First-principles data

r2SCAN and r2SCAN+rVV10 run on Ba3OSb2 (#55) finished: ε_inf = 7.89, ε_ion = 8.17, refractive index = 2.81, optical anisotropy Δn = 0.288, R (below Eg) = 0.226, clamped-ion polarisability = 33.4 Å³ per formula unit
HSE06 run on laurionite-type barium hydroxide iodide finished: ε_inf = 3.35, refractive index = 1.83, optical anisotropy Δn = 0.050, R (below Eg) = 0.086, clamped-ion polarisability = 10.3 Å³ per formula unit
r2SCAN run on LiH2C5O4 (#2) finished: ε_inf = 2.67, ε_ion = 1.20, refractive index = 1.64, optical anisotropy Δn = 0.354, R (below Eg) = 0.058, clamped-ion polarisability = 10.8 Å³ per formula unit
r2SCAN and r2SCAN+rVV10 run on Hf3S8Sr2 (#12) finished: ε_inf = 5.70, ε_ion = 11.5, refractive index = 2.39, optical anisotropy Δn = 0.312, R (below Eg) = 0.168, clamped-ion polarisability = 47.8 Å³ per formula unit